Simulation summary

formula; case; method; remark; 2D stress along the armchair axis (positive if tensile) [N/m]; 2D stress along the zigzag axis (positive if tensile) [N/m]
an SnS-type monolayer of GeS; at +4% biaxial strain, relaxed from a polar start; r²SCAN; not checked against measurements; 1.00; 2.16